Calculated properties

compound  space group  method  frequency of the lowest Γ-point optical mode (negative values denote imaginary frequencies) [cm-1]
Sn3CuAu2  R-3c, no. 167  HSE  44.42